* RbPdCoF$_5$ (#74): r²SCAN net spin moment 0.36 μ_B/atom